A Ga_Sn center in PbSnTe2 (space group Amm2, No. 38) (1 in 6) was studied in rev-vdW-DF2, where its substitution energy E_sub equals 0.58 eV. Li2ReBr6 (space group P-31m) was studied in r2SCAN+rVV10 (remark: not the ground state), where its unit-cell edge length a equals 6.541 angstrom, its c-axis length equals 6.221 angstrom, its mass density equals 4.895 g cm⁻³, its average nearest-neighbor distance equals 2.560 angstrom and its average interlayer spacing equals 6.221 angstrom. Within r²SCAN, MgZnCd3STe4 (space group Cc, No. 9) is found to have a mean nearest-neighbor distance dNN(Mg) of 2.449 angstrom and a mean nearest-neighbor distance dNN(Zn) of 2.359 angstrom. Within HSE06, Nb2MnSi2(100) surface (space group P4/mbm, No. 127) (12.6 Å film) (remark: not the ground state) is found to have a DOS near EF (about ±0.2 eV) of 0.310 states/eV per atom, a spin polarization around the Fermi energy of 29.06 % and a largest local spin magnetic moment μ_spin of 4.194 Bohr magnetons.